DFT results

an optimally tuned hybrid with spin-orbit coupling gives rhombohedral CsGeI₃ (on the r2SCAN+rVV10 structure) a calculated bandgap energy of 1.27 eV. As measured, it has a band gap of 1.6 eV.